{"compound": "LaAgZn2Al", "space_group": "Imm2, #44", "method": "HSE06", "N(E) within ~0.2 eV of EF [states/eV per atom]": 0.539}
{"compound": "PtNi3Ge2Si2", "space_group": "Amm2, #38", "method": "PBEsol", "N(E) within ~0.2 eV of EF [states/eV per atom]": 0.295, "isotropic shear modulus μ (Hill approximation) [GPa]": 59.18, "VRH Young's modulus [GPa]": 159.4, "Voigt-Reuss-Hill Poisson ratio ν_VRH": 0.346, "longitudinal wave velocity of the polycrystalline aggregate [km s⁻¹]": 5.215, "polycrystalline transverse sound velocity [km s⁻¹]": 2.528}
{"compound": "SbAlNP", "space_group": "P2221, #17", "method": "HSE06", "N(E) within ~0.2 eV of EF [states/eV per atom]": 0.090}
{"compound": "ZrTiIr", "space_group": "Imma, #74", "method": "r²SCAN", "N(E) within ~0.2 eV of EF [states/eV per atom]": 0.712, "ħω_p (directional average) [eV]": 3.483, "direction-averaged resistivity scaling figure of merit (ρ0λ) [10⁻¹⁶ Ω m²]": 14.48}
{"compound": "AgCu2Pt", "space_group": "P-6m2, #187", "method": "LDA", "N(E) within ~0.2 eV of EF [states/eV per atom]": 0.340, "mean carrier speed at the Fermi energy [10⁵ m/s]": 8.788}
{"compound": "Fe2NiGa inverse Heusler alloy", "method": "HSEsol", "N(E) within ~0.2 eV of EF [states/eV per atom]": 0.501, "near-EF spin polarization [%]": -48.61, "highest spin magnetic moment among all atomic sites [Bohr magnetons]": 3.114}
{"compound": "SrGaP", "space_group": "P4/nmm, #129", "method": "HSE06", "N(E) within ~0.2 eV of EF [states/eV per atom]": 0.145}
{"compound": "PdAuAgCu", "space_group": "P4mm, #99", "method": "HSE06", "N(E) within ~0.2 eV of EF [states/eV per atom]": 0.216, "mean carrier speed at the Fermi energy [10⁵ m/s]": 11.36, "isotropic shear modulus μ (Hill approximation) [GPa]": 35.92, "VRH Young's modulus [GPa]": 98.67, "elastic stiffness c11 [GPa]": 176.4, "elastic stiffness c12 [GPa]": 89.96}
{"compound": "infinite-layer SrCuO2", "space_group": "P4/mmm", "system": "+2.25% uniaxial strain along [100], other dimensions held", "method": "HSEsol", "N(E) within ~0.2 eV of EF [states/eV per atom]": 0.140, "energy difference ΔE with respect to the unstrained lattice [meV/atom]": 5.184, "axial stress under uniaxial loading (tensile positive) [GPa]": 5.591}
{"compound": "RuAl7", "space_group": "P-1", "method": "PBEsol", "N(E) within ~0.2 eV of EF [states/eV per atom]": 0.457, "isotropic shear modulus μ (Hill approximation) [GPa]": 43.68, "VRH Young's modulus [GPa]": 116.3, "Voigt-Reuss-Hill Poisson ratio ν_VRH": 0.331, "longitudinal wave velocity of the polycrystalline aggregate [km s⁻¹]": 6.587, "polycrystalline transverse sound velocity [km s⁻¹]": 3.309}
{"compound": "Lu2RuNi3", "space_group": "R-3m, #166", "method": "r2SCAN-L", "N(E) within ~0.2 eV of EF [states/eV per atom]": 0.945}
{"compound": "TiVN", "space_group": "P4/nmm", "method": "r²SCAN", "N(E) within ~0.2 eV of EF [states/eV per atom]": 0.449, "ħω_p (directional average) [eV]": 4.832, "ωp (basal plane) [eV]": 5.233, "Drude plasma energy ħω_p along the c axis [eV]": 3.907, "direction-averaged resistivity scaling figure of merit (ρ0λ) [10⁻¹⁶ Ω m²]": 11.06, "resistivity–mean free path product in the basal plane [10⁻¹⁶ Ω m²]": 9.425}
{"compound": "BaPtBiO6", "space_group": "P312, #149", "system": "+1% uniaxial strain along [11-20], other dimensions held", "method": "MS2", "N(E) within ~0.2 eV of EF [states/eV per atom]": 0.880}
{"compound": "Ti3SnC", "space_group": "Pm-3m, #221", "method": "rSCAN", "N(E) within ~0.2 eV of EF [states/eV per atom]": 1.133}
{"compound": "Zr2IrPtCu2Al2", "space_group": "P-4m2, #115", "method": "WC", "N(E) within ~0.2 eV of EF [states/eV per atom]": 0.569}
{"compound": "Si4C3Ge", "space_group": "P-43m, #215", "system": "+1% biaxial strain in the (001) plane", "method": "BEEF-vdW", "N(E) within ~0.2 eV of EF [states/eV per atom]": 0.136, "energy difference ΔE with respect to the unstrained lattice [meV/atom]": 2.239, "average of the two in-plane principal stresses (tension taken as positive) [GPa]": 2.851}